First-principles data

1. NiAuBi3 (P21/m): r²SCAN lowest zone-center optical phonon frequency (negative if imaginary) 25.88 cm-1
2. Ba4AuGa (P4/mmm): MACE-MPA-0 (machine-learned potential) bulk modulus B 16 GPa
3. VNb2Mo5 (I4/mmm): r2SCAN+SOC average DOS within approximately ±0.2 eV of the Fermi level 0.499 states/eV per atom
4. RaSrBr4 (R-3m), ε_biax = +3% in the (0001) plane, all other strains zero: DFT-LDA calculated band gap 3.55 eV
5. W4Cu (I4/m): WC (remark: doubtful: the average over energy may be far from the value at the Fermi level itself, and can even change the other way) average DOS within approximately ±0.2 eV of the Fermi level 0.724 states/eV per atom
6. YNiB2 (Amm2): rev-vdW-DF2 average DOS within approximately ±0.2 eV of the Fermi level 0.661 states/eV per atom, ⟨v_F⟩ 2.616 10⁵ m/s
7. Mo3Ge4Si2 (C222): DFT-LDA (remark: doubtful: it includes the strain energy of another functional's geometry) ΔH_f -0.27 eV atom⁻¹
8. double antiperovskite Na6OSI2: SCAN+rVV10 calculated E_g^dir 2.948 eV